DFT results

| Formula | Space group | Case | Functional | V/N [Å^3/atom] |
|---|---|---|---|---|
| V54N | P4/mmm, tetragonal | no spin | r2SCAN | 13.1 |
| BeZnGe2As4 | I-4, tetragonal | - | r2SCAN+rVV10 | 20.9 |